lead monoselenide (Cmcm, no. 63) by rev-vdW-DF2 => theoretical density 8.272 g cm⁻³, mean NN distance 2.841 angstrom, lattice parameter a 4.284 angstrom, length of lattice vector b 12.01 angstrom, c 4.468 angstrom, smallest separation between any lead atom and another atom 2.841 angstrom [experiment: PbSe (Fm-3m): density 8.15 g/cm³ (300 K)]